First-principles data

Formula	Space group	System	Method	Remark	Result
RbAuF6	R-3	neutral F interstitial, 24-atom cell	r²SCAN+D3(BJ)	-	total magnetization of the cell 1 μB; largest single-site spin moment (m$_{max}$) 0.598 μB
Pb$_{2}$CaBr$_{6}$	-	substitutional Se on the Br site (Se$_{Br}$) (next to 3 Pb) in a sheet, on 1 of 18 sublattice sites	DFT (LDA)	-	total magnetization of the cell 1 μB; largest single-site spin moment (m$_{max}$) 0.502 μB
Cd2HgTe3	C2	V substituting for Cd, 5.56% V	DFT (r2SCAN)	-	total magnetization of the cell 3.002 μB; largest single-site spin moment (m$_{max}$) 2.572 μB
W2SSeTe2	P3m1	Sb substituting for Te (site 1 of 2), 25% Sb	rev-vdW-DF2	doubtful	total magnetization of the cell 0.217 μB; largest single-site spin moment (m$_{max}$) 0.103 μB
GaCuMg$_{2}$Se$_{4}$	I-42m	substitutional As on the Se site (As$_{Se}$), on 1 of 20 sublattice sites	DFT (LDA)	doubtful: the moment doesn't fit the electron count, so bands are partly filled on this k-mesh	total magnetization of the cell 0.670 μB; largest single-site spin moment (m$_{max}$) 0.131 μB
α-CuP$_{2}$O$_{4}$H$_{4}$	-	neutral O-site vacancy (V$_{O}$) (site 2 of 2), 44-site supercell	r²SCAN+D3(BJ)	-	total magnetization of the cell 4 μB; largest single-site spin moment (m$_{max}$) 0.730 μB
LiZrPdIn	F-43m	neutral Zr-on-Li antisite, 32-atom cell	DFT (r2SCAN)	-	total magnetization of the cell 3 μB; largest single-site spin moment (m$_{max}$) 1.183 μB
Ba6PtS5	C2/m	neutral Ba vacancy (site 2 of 2), 36-atom cell	r²SCAN+rVV10	-	total magnetization of the cell 1.981 μB; largest single-site spin moment (m$_{max}$) 0.617 μB
NbTa$_{2}$K$_{3}$O$_{9}$	Cmmm	neutral F interstitial (F$_{i}$), 30-site supercell	r²SCAN+rVV10	doubtful: the cell isn't fully relaxed	total magnetization of the cell 1 μB; largest single-site spin moment (m$_{max}$) 0.694 μB
Pt$_{3}$Fe	P4/mmm	substitutional Ni on the Pt site (Ni$_{Pt}$) (site 2 of 2), on 1 of 24 sublattice sites	DFT-PBEsol	doubtful	total magnetization of the cell 0.341 μB
β-PbO2	P42/mnm	Fe substituting for Pb, 1 in 8	PBEsol+U+SOC	-	total magnetization of the cell 3.963 μB; largest single-site spin moment (m$_{max}$) 3.637 μB; maximum absolute local orbital moment 0.019 μB
B$_{4}$PAsSb$_{2}$	R3m	neutral Sb-site vacancy (V$_{Sb}$) (site 2 of 2), 32-site supercell	MGGAC	-	total magnetization of the cell 1.002 μB; largest single-site spin moment (m$_{max}$) 0.335 μB
potassium metatantalate	C2/c	substitutional Ba on the K site (Ba$_{K}$), on 1 of 8 sublattice sites	DFT-PBEsol	-	total magnetization of the cell 1 μB; largest single-site spin moment (m$_{max}$) 0.176 μB
barium pentatitanate	P2$_{1}$/c	neutral Ti-site vacancy (V$_{Ti}$) (site 3 of 5), 68-site supercell	DFT (r2SCAN)	-	total magnetization of the cell 2 μB; largest single-site spin moment (m$_{max}$) 0.848 μB
Al$_{5}$ScN$_{6}$	P3m1	neutral Al-site vacancy (V$_{Al}$) (site 3 of 5), 48-site supercell	DFT-PBEsol	-	total magnetization of the cell 1 μB; largest single-site spin moment (m$_{max}$) 0.481 μB
BiIn$_{2}$IrO$_{8}$	Cmmm	neutral O interstitial (O$_{i}$), 24-site supercell	vdW-DF	not the ground state; doubtful: the moment doesn't fit the electron count, so bands are partly filled on this k-mesh	total magnetization of the cell 3.346 μB; largest single-site spin moment (m$_{max}$) 0.828 μB